Crystal  Symmetry  Functional  Result
LiPt7  Fm-3m  LDA  Voigt-Reuss-Hill Poisson ratio ν_VRH 0.335; speed of sound (longitudinal, polycrystalline) 4.513 km/s; polycrystalline transverse sound velocity 2.247 km/s; elastic Debye temperature θ_D 309.4 K
LaLuO₃  P3m1, trigonal  SevenNet-0 (machine-learned potential)  mean atomic volume 14.8 Å³/atom